First-principles data

triclinic Mg₄ZrSnSi₂N₈ (space group No. 1) by PBE => average electron effective mass 0.35 m₀
MgZnO2 (space group P-4m2), -1.2% biaxial strain in the (001) plane by PBE => length of lattice vector a 3.243 angstrom, unit-cell parameter c 4.628 angstrom, mass density 4.152 g cm⁻³, ⟨d_NN⟩ 1.986 angstrom, smallest first-neighbour distance of zinc 2.003 angstrom, longest Zn–X distance (X = first-shell neighbor) 2.003 angstrom
orthorhombic Ti₃W₄ (space group No. 69), +1.6% uniaxial strain along [001] by PBE => electronic density of states near the Fermi level (within about 0.2 eV) 1.214 states/eV per atom, energy difference ΔE with respect to the unstrained lattice 2.321 meV per atom, axial stress under uniaxial loading (tensile positive) 3.026 GPa
rhombohedral Cs₄TiGeCl₁₂ (space group No. 166) by PET-OMat-S (machine-learned potential) (remark: without LO-TO splitting) => highest Γ-point phonon frequency 340 1/cm
GeBiSbTe4 (space group I-4m2) by PW91 => ΔE_f -0.02 eV/atom
tetragonal Fe₃Co₂Pt (space group No. 123) by PBE => net spin moment 2.02 μB per atom
trigonal InAlN₂ (space group No. 156), +2% biaxial strain in the (0001) plane by HSEsol => computed minimum direct band gap 1.924 eV [measured: Al0.5In0.5N (alloy, wurtzite, P63mc): optical gap 2.56 eV (film, sputtered on sapphire, degenerate n-type 10^20-10^21 cm-3, Burstein-Moss shifted)]
CoNiCu2 (space group P3m1) by PBEsol => electronic density of states near the Fermi level (within about 0.2 eV) 0.666 states/eV per atom, spin polarisation in the vicinity of the Fermi level -34.93 %, max. atomic spin moment m_s 1.664 μ_B
Ca5Ge3H (space group I4/mcm), +2.25% shear strain between [100] and [001] by PET-OMat-S (machine-learned potential) => energy difference ΔE with respect to the unstrained lattice 1.229 meV per atom, stress in shear 0.726 GPa
AgSe (space group Cccm) by PBEsol => computed bandgap energy 0.00 eV
InAlO3 (space group I4/mcm) by r2SCAN (remark: doubtful: it includes the strain energy of another functional's geometry) => ΔE_f -2.43 eV/atom
orthorhombic InGaAsSb (space group No. 25) by PBE => mean atomic volume 29.7 Å³ per atom
hexagonal LaMg₂Al₃ (space group No. 191) by PBEsol => lowest zone-center optical phonon frequency (negative if imaginary) 56.63 1/cm
cubic K₂TaAsO₆ (space group No. 225) by MACE-MPA-0 (machine-learned potential) => ΔE_f -2.10 eV/atom
cubic VGa₃ (space group No. 223), at 20 GPa by PBEsol (remark: not the ground state; doubtful) => net spin moment 0.09 μB per atom
β1-Cu3Al (space group Fm-3m) by r2SCAN => computed bandgap energy 0.00 eV
tetragonal Ba₂AlTaO₆ (space group No. 123), +2% biaxial strain in the (100) plane, other dimensions held by PBEsol (remark: doubtful) => average electron effective mass 0.42 m₀
rhombohedral InGaZnO₄ (space group No. 160), -2.4% biaxial strain in the (0001) plane by PBEsol => mean atomic volume 11.4 Å³ per atom
orthorhombic Pd₅AgSn₂ (space group No. 38), at 5 GPa by PBE => electronic density of states near the Fermi level (within about 0.2 eV) 0.360 states/eV per atom
trigonal SnPtS₄ (space group No. 156) by PBE+D3(BJ) => ε(0) 15.0
monoclinic Ga₄P₃As (space group No. 8) by SevenNet-0 (machine-learned potential) => mean atomic volume 21.5 Å³ per atom
HgBiO2 (space group R-3m) by PBE+D3 => electronic density of states near the Fermi level (within about 0.2 eV) 0.557 states/eV per atom, ⟨v_F⟩ 3.334 10⁵ m/s
orthorhombic CoFe₂ (space group No. 69) by PBE => electronic density of states near the Fermi level (within about 0.2 eV) 0.663 states/eV per atom, ⟨v_F⟩ 3.894 10⁵ m/s, spin polarisation in the vicinity of the Fermi level -41.02 %, max. atomic spin moment m_s 2.523 μ_B
orthorhombic ZrTiSi₂ (space group No. 47) by LAK (remark: doubtful: it includes the strain energy of another functional's geometry) => ΔE_f -0.40 eV/atom
orthorhombic PtNiGe₂ (space group No. 31), -0.5% biaxial strain in the (001) plane by r2SCAN => length of lattice vector a 3.600 angstrom, length of lattice vector b 5.484 angstrom, unit-cell parameter c 6.048 angstrom, mass density 11.10 g cm⁻³, ⟨d_NN⟩ 2.422 angstrom, smallest first-neighbour distance of germanium 2.408 angstrom
trigonal In₆P₃As₂Sb (space group No. 156), -0.5% biaxial strain in the (0001) plane by PW91 => mean atomic volume 29.3 Å³ per atom
orthorhombic TlCl (space group No. 63), -0.5% biaxial strain in the (100) plane by GLLB-SC => average electron effective mass 0.34 m₀ [measured: unstrained TlCl (phase not stated): electron mass 0.551 m_e (polaron mass, at 5 K or lower, cyclotron resonance)]
rock-salt TbN by PBEsol => net spin moment 3.14 μB per atom [measured: saturation moment per atom 3.15 μB (0 K)]
tetragonal Gd₂CuO₄ (space group No. 139), +3% biaxial strain in the (001) plane, other dimensions held by PBE => net spin moment 1.99 μB per atom
tetragonal PbSiGe₂ (space group No. 115), on the lattice of SnSiGe2 by PBE (remark: doubtful) => electronic density of states near the Fermi level (within about 0.2 eV) 0.084 states/eV per atom
monoclinic CsRbLi₄Cl₆ (space group No. 12), +0.5% biaxial strain in the (001) plane by PBE => computed bandgap energy 5.16 eV
rhombohedral InAlSb₂ (space group No. 160), at 2 GPa by MACE-MPA-0 (machine-learned potential) => lowest zone-center optical phonon frequency (negative if imaginary) 37.38 1/cm